orthorhombic InSc₂Y₃N₆ (space group Pmm2) / DFT-LDA / hole mass (harmonic mean over directions) 0.388 m_e
trigonal ordered Sc₀.₂₅Al₀.₇₅N (space group P3m1) / HSE06 hybrid DFT / calculated widest gap near the Fermi level 4.055 eV / calculated gap between filled and empty levels 4.055 eV
hexagonal Sn₂MnY₆ (space group P6̄2m), (101̄0) slab, 7.0 Å film / HISS / work function 3.07 eV
monoclinic BiSr₂SbO₂S₃ (space group Cm) / MACE-MPA-0 (machine-learned potential) / volume 23.0 Å³ per atom